Within MS2, MgCd3S4 (P-43m) is found to have an atomic volume of 24.6 Å³ per atom.
Within DFT (PBEsol), Al3 As4 B1 Ga2 N2 (Cm) is found to have an atomic volume of 17.3 Å³ per atom.